First-principles data

1. bare Re(0001), reaction TiCl4 → TiCl3* + Cl* (dissociative adsorption), 1.05 nm² cell: RPBE//r2SCAN+rVV10 (remark: r2SCAN+rVV10 missed its lab check on barriers; a higher saddle may lie on the way; other bonds change too; the saddle covers only a later part of the step; the saddle covers only part of the step) reverse barrier 0.23 eV
2. InGaZnO4 (P2/m), N_O–N_O pair, Ga and Zn ordered in rows, charge +2, spin 1, on the O site with 2 Ga and 2 Zn at a mean 1.99 Å and the O site with 3 In and 1 Zn at a mean 2.12 Å, about C1 symmetry: PBEsol on HSE06 geometries (remark: the ground state is unsure) net spin on all the Ga atoms 0.07 electrons, net spin on all the In atoms 0.06 electrons, net spin on all the N atoms 1.52 electrons, net spin on all the O atoms 0.23 electrons, net spin on all the Zn atoms 0.12 electrons